Computed values

## In-Ga-Zn oxide (amorphous, 3:1:2 metal atomic ratio), O atom (bonded to 2 In, 1 Ga and 1 Zn at 1.96 to 2.26 Å), defect-free, melt-quenched sample 6
r²SCAN results
remark: such values missed their lab check; a learned potential made the glass
quadrupole coupling C_Q of ¹⁷O: -2.08 MHz
field-gradient asymmetry η: 0.53